{"compound": "monoclinic Ni2Ag3O6", "space_group": "C2/m, No. 12", "method": "r2SCAN", "E_f [eV per atom]": -0.49}
{"compound": "monoclinic Ni5As4", "space_group": "P2_1/m, No. 11", "method": "r2SCAN+rVV10", "E_f [eV per atom]": -0.26}
{"compound": "NbPTe3Se", "space_group": "Cmmm", "method": "r2SCAN+rVV10", "E_f [eV per atom]": -0.28}
{"compound": "trigonal GaInS", "space_group": "P3m1, No. 156", "method": "r2SCAN+rVV10", "E_f [eV per atom]": -0.39}
{"compound": "hexagonal SnZr6Si2", "space_group": "P-6, No. 174", "method": "r2SCAN", "E_f [eV per atom]": -0.72}
{"compound": "orthorhombic Sc2MgSiO6", "space_group": "Pbcm, No. 57", "system": "ISPIN = 1", "method": "r2SCAN+U", "E_f [eV per atom]": -3.46}
{"compound": "cubic Cu4MgCa", "space_group": "F-43m, No. 216", "method": "revTPSS", "E_f [eV per atom]": -0.08}
{"compound": "monoclinic Rh2Mn2MgP4", "space_group": "P2_1/m, No. 11", "method": "r2SCAN+rVV10", "E_f [eV per atom]": -0.63}
{"compound": "monoclinic InCuBi2O6", "space_group": "P2_1/c, No. 14", "method": "r2SCAN+rVV10", "E_f [eV per atom]": -1.25}
{"compound": "MnRu2Se5", "space_group": "P21", "method": "r2SCAN+rVV10", "E_f [eV per atom]": -0.59}
{"compound": "hexagonal Mo2MgCuN2", "space_group": "P6_3/mmc, No. 194", "method": "r2SCAN", "E_f [eV per atom]": -0.47}
{"compound": "trigonal Ti6O", "space_group": "P-31m, No. 162", "method": "r2SCAN", "E_f [eV per atom]": -0.88}